First-principles data

According to RPBE//rev-vdW-DF2, the reaction Ru(EtCp)(dmpd)* → Ru(EtCp)* + dmpd* on Ru(10-15) precovered with 5.9 O per nm² (1.69 nm² cell, dmpd: 2,4-dimethylpentadienyl) (remark: the layer rearranges into a higher form than its reference, and a lower one may exist; the barrier may be far too high, as the path may not begin at the reactant's lowest pose; the search may have missed a lower arrangement of the layer) has an activation energy from the adsorbed reactant of 0.80 eV. At the optB88-vdW//rev-vdW-DF2 level, the surface reaction HCOOH(ads) → HCO(ads) + OH(ads) on CH2CHCH2-covered Rh(111) (3.0 CH2CHCH2 per nm²) (in-plane cell area 1.01 nm²) (remark: the same calculation in rev-vdW-DF2 missed its lab check on clean surfaces' barriers) shows an activation energy from the adsorbed reactant of 0.32 eV. According to optB88-vdW//rev-vdW-DF2, the reaction CH3CH(CH3)OH* → CH3CH(CH2)OH* + H* on Mo(110) precovered with 2.3 acac per nm² (1.75 nm² cell, acac: acetylacetonate) (remark: the same calculation in rev-vdW-DF2 missed its lab check on clean surfaces' barriers; the layer has a lower arrangement that the search missed) has an activation energy from the adsorbed reactant of 1.02 eV. According to RPBE//rev-vdW-DF2, the dissociation of adsorbed HCOOH into adsorbed CHOH and O on Cl-precovered Ir(111) (7.8 Cl atoms per nm²) (in-plane cell area 1.03 nm²) (remark: the layer rearranges into a higher form than its reference, and a lower one may exist; the search may have missed a lower arrangement of the layer) has an activation energy from the adsorbed reactant of 2.56 eV, an activation energy of the reverse reaction from the separately adsorbed products of 0.80 eV and an energy of the activated complex relative to the reactant in the gas phase of 2.61 eV.